DFT results

Ga2Mg3RhY3 [No. 189] by r²SCAN (remark: metallic, and in good metals electrons carry most of the heat) → Pugh ratio (K/G) 1.81, speed of sound (longitudinal) 4.97 km s⁻¹, transverse wave speed cT 2.80 km s⁻¹, average elastic wave velocity vm 3.11 km s⁻¹, Debye temperature 331 K, minimum lattice thermal conductivity 0.75 W/(m·K)
Al20PrV2 [No. 227] by r²SCAN (remark: metallic, and in good metals electrons carry most of the heat) → Pugh ratio (K/G) 1.56, speed of sound (longitudinal) 7.32 km s⁻¹, transverse wave speed cT 4.30 km s⁻¹, average elastic wave velocity vm 4.77 km s⁻¹, Debye temperature 558 K, minimum lattice thermal conductivity 1.4 W/(m·K)
YGaGe2 [P4/mmm] by r²SCAN (remark: metallic, and in good metals electrons carry most of the heat) → Pugh ratio (K/G) 2.26, speed of sound (longitudinal) 4.40 km s⁻¹, transverse wave speed cT 2.32 km s⁻¹, average elastic wave velocity vm 2.59 km s⁻¹, Debye temperature 286 K, minimum lattice thermal conductivity 0.69 W/(m·K)
Ir2NbSrTa [No. 119] by r²SCAN (remark: metallic, and in good metals electrons carry most of the heat) → Pugh ratio (K/G) 2.42, speed of sound (longitudinal) 4.35 km s⁻¹, transverse wave speed cT 2.24 km s⁻¹, average elastic wave velocity vm 2.51 km s⁻¹, Debye temperature 270 K, minimum lattice thermal conductivity 0.64 W/(m·K)
Sr3MgPt8 [R3m] by r²SCAN (remark: metallic, and in good metals electrons carry most of the heat) → Pugh ratio (K/G) 2.59, speed of sound (longitudinal) 3.98 km s⁻¹, transverse wave speed cT 2.01 km s⁻¹, average elastic wave velocity vm 2.25 km s⁻¹, Debye temperature 250 K, minimum lattice thermal conductivity 0.62 W/(m·K)
YPd2Pt [P4/mmm] by r²SCAN (remark: metallic, and in good metals electrons carry most of the heat) → Pugh ratio (K/G) 2.42, speed of sound (longitudinal) 4.43 km s⁻¹, transverse wave speed cT 2.29 km s⁻¹, average elastic wave velocity vm 2.56 km s⁻¹, Debye temperature 295 K, minimum lattice thermal conductivity 0.75 W/(m·K)
LuNb6Cl18 [R-3] by r²SCAN+rVV10 → Pugh ratio (K/G) 1.30, speed of sound (longitudinal) 3.60 km s⁻¹, transverse wave speed cT 2.22 km s⁻¹, average elastic wave velocity vm 2.45 km s⁻¹, Debye temperature 251 K, minimum lattice thermal conductivity 0.53 W/(m·K)
AgS2ScSeSn [No. 63] by r²SCAN → Pugh ratio (K/G) 1.91, speed of sound (longitudinal) 3.84 km s⁻¹, transverse wave speed cT 2.13 km s⁻¹, average elastic wave velocity vm 2.38 km s⁻¹, Debye temperature 248 K, minimum lattice thermal conductivity 0.55 W/(m·K)
CrFe5 [No. 12] by r²SCAN (remark: metallic, and in good metals electrons carry most of the heat) → Pugh ratio (K/G) 1.81, speed of sound (longitudinal) 5.86 km s⁻¹, transverse wave speed cT 3.31 km s⁻¹, average elastic wave velocity vm 3.68 km s⁻¹, Debye temperature 480 K, minimum lattice thermal conductivity 1.3 W/(m·K)
In5Ni [No. 51] by r²SCAN (remark: metallic, and in good metals electrons carry most of the heat) → Pugh ratio (K/G) 2.67, speed of sound (longitudinal) 3.38 km s⁻¹, transverse wave speed cT 1.69 km s⁻¹, average elastic wave velocity vm 1.90 km s⁻¹, Debye temperature 201 K, minimum lattice thermal conductivity 0.48 W/(m·K)
Ba2MnO4 [No. 62] by r²SCAN+U → Pugh ratio (K/G) 2.93, speed of sound (longitudinal) 4.29 km s⁻¹, transverse wave speed cT 2.08 km s⁻¹, average elastic wave velocity vm 2.34 km s⁻¹, Debye temperature 272 K, minimum lattice thermal conductivity 0.72 W/(m·K)
Au2La4N [No. 139] by r²SCAN (remark: metallic, and in good metals electrons carry most of the heat) → Pugh ratio (K/G) 3.21, speed of sound (longitudinal) 3.47 km s⁻¹, transverse wave speed cT 1.63 km s⁻¹, average elastic wave velocity vm 1.83 km s⁻¹, Debye temperature 181 K, minimum lattice thermal conductivity 0.41 W/(m·K)
C2H3N3O4SZn [No. 2] by r²SCAN+rVV10 → Pugh ratio (K/G) 2.36, speed of sound (longitudinal) 4.18 km s⁻¹, transverse wave speed cT 2.17 km s⁻¹, average elastic wave velocity vm 2.43 km s⁻¹, Debye temperature 332 K, minimum lattice thermal conductivity 0.99 W/(m·K)
B4MoNi2 [No. 71] by r²SCAN (remark: metallic, and in good metals electrons carry most of the heat) → Pugh ratio (K/G) 2.30, speed of sound (longitudinal) 7.97 km s⁻¹, transverse wave speed cT 4.18 km s⁻¹, average elastic wave velocity vm 4.67 km s⁻¹, Debye temperature 686 K, minimum lattice thermal conductivity 2.2 W/(m·K)
MnTi3S6 [R-3] by r²SCAN → Pugh ratio (K/G) 1.28, speed of sound (longitudinal) 5.71 km s⁻¹, transverse wave speed cT 3.53 km s⁻¹, average elastic wave velocity vm 3.90 km s⁻¹, Debye temperature 440 K, minimum lattice thermal conductivity 1.0 W/(m·K)
MnNbO6Zn2 [No. 1] by r²SCAN+U → Pugh ratio (K/G) 2.25, speed of sound (longitudinal) 6.78 km s⁻¹, transverse wave speed cT 3.58 km s⁻¹, average elastic wave velocity vm 4.00 km s⁻¹, Debye temperature 540 K, minimum lattice thermal conductivity 1.6 W/(m·K)